Calculated properties

Gd3MoO6 (space group R-3) was studied in PET-OMat-S (machine-learned potential), where its bulk modulus equals 136 GPa.

Within HSE06, AgSrSi$_{3}$ (space group I4mm) is found to have a bulk modulus of 76 GPa.

Within SevenNet-l3i5 (machine-learned potential), Pb$_{5}$SnFe$_{6}$ (space group Imm2) is found to have a bulk modulus of 86 GPa.

Pt$_{2}$Ta$_{5}$V (space group P$\bar{4}$m2) was studied in PBEsol, where its bulk modulus equals 240 GPa.